DFT results

HSE06 on r2SCAN geometries gives an In atom (neighbours O at 2.05, 2.11 and 2.18 Å; nearest metal Zn at 3.30 Å; 2.51 Å from the defect) with the most spin in its sphere at an O vacancy holding one H (charge 0; as H on metal; the missing O was bonded to 3 In and 1 Ga; nearest metals Ga at 1.9 Å, In at 2.3 Å, In at 2.5 Å, In at 2.8 Å and In at 2.9 Å) in amorphous InGaZnO4 with a low mass density of 5.53 g cm⁻³ (remark: a learned potential made the glass; this form is never the stable one in HSE06) a s-like net spin within the atom's PAW radius of 0.202 electrons, an atomic p spin population (PAW sphere) of 0.108 electrons and an on-site d spin population (PAW sphere) of -0.002 electrons.